DFT results

a (001)-oriented TlIO4 surface (I41/a, #88) (12.6 Å thick film) was studied in HISS, where its ionization potential (IP) equals 8.7 eV.